monoclinic Br7ISr4 [Cm]
functional: PET-OMAD-S (machine-learned potential)
bulk elastic modulus: 14 GPa

rhombohedral C5Hf3Nb2 [R-3m], +0.8% (0001) biaxial strain
functional: MACE-MPA-0 (machine-learned potential)
energy relative to the unstrained structure: 2.753 meV atom⁻¹
average in-plane stress (tensile positive): 4.535 GPa

orthorhombic AuCdGe2Sc2 [Pmm2]
functional: PBEsol
mean atomic volume: 18 A^3/atom

monoclinic C4Ta2TiV [C2/m], +2% [010] uniaxial strain
functional: PBEsol
lattice parameter a: 10.06 Å
b lattice parameter: 3.136 Å
unit-cell edge length c: 5.302 Å
theoretical density: 10.26 g/cm^3
avg. NN distance rNN: 2.147 Å
d_min(V–first shell): 2.123 Å

rhombohedral Al3O6Ti [R3]
functional: LDA
net magnetization: 0.1 μ_B/atom

hexagonal tantalum carbide [P63/mmc]
functional: PET-OMAD-S (machine-learned potential)
remark: without LO-TO splitting
highest Γ-point phonon frequency: 687 cm-1

tetragonal CNZr2 [P4/mmm]
functional: PBE
min. optical phonon freq. at Γ (imag. as negative): 211.5 cm-1

orthorhombic zirconium titanate [Pmn21], +1% [100] uniaxial strain
functional: PBE
lattice parameter a: 3.969 Å
b lattice parameter: 6.294 Å
unit-cell edge length c: 9.281 Å
theoretical density: 2.909 g/cm^3
avg. NN distance rNN: 1.899 Å
d_min(Zr–first shell): 1.978 Å
measured: unstrained ZrTiO4 (orthorhombic, Pbcn): density = 5.15 g/cm³ (theoretical density from unit cell)